DFT results

LAK on r2SCAN geometries predicts that an O atom (bonded to 3 In; to 4 In without the defect; 2.98 Å from the defect) at interstitial H (charge -1; as H on metal; nearest metals In at 1.8 Å, In at 2.6 Å, In at 2.7 Å, In at 3.0 Å and In at 3.1 Å) in a-In-Zn-O (cation ratio In:Zn = 5:1) (remark: such values missed their lab check; a learned potential made the glass; usually not the lowest form at this charge) has a quadrupole coupling C_Q of ¹⁷O of 3.23 MHz.
B2GP-PLYP-D3(BJ)//ωB97X-D3(BJ) predicts that the gas-phase dissociative electron attachment e⁻ + (SiMe2OMe)2O → (CH3)2SiOSi(CH3)2OCH3⁻ + OCH3 (parent molecule: 1,3-dimethoxytetramethyldisiloxane) (remark: not checked against measurements) has a thermochemical threshold energy at 0 K of 4.18 eV.
r2SCAN + dilute-defect thermodynamics predicts that an aluminum-on-copper antisite in copper dialuminide in I4/mcm (remark: not checked against measurements) has an effective (Arrhenius) formation energy at 300 °C (stoichiometric crystal) of 0.68 eV, an effective (Arrhenius) formation energy at 300 °C (0.2 at.% excess Al) of 0.00 eV and an effective (Arrhenius) formation energy at 300 °C (0.2 at.% excess Cu) of 1.36 eV.
HSE06-D3(BJ)//r2SCAN+rVV10 gives the reaction O-[C4H12NSi]* + Hf(OiPr)4 → O-Hf(OiPr)3* + [C4H12NSi]OiPr (Hf(OiPr)4 = tetraisopropoxohafnium) at a full inhibitor layer of bis(dimethylamino)dimethylsilane (bound by SiMe2(NMe2)2 + H* → SiC4H12N* + C2H7N; 2.1 per nm²), less one molecule per cell, on amorphous SiO2 with 4.1 OH per nm² (1.45 nm² cell) (remark: not checked against measurements; an unconfirmed saddle; one patch of a glass that a learned potential made; the reference layer relaxed to a lower form; the slab has a lower form) a transition-state energy (relative to the separated reactants) of 0.57 eV.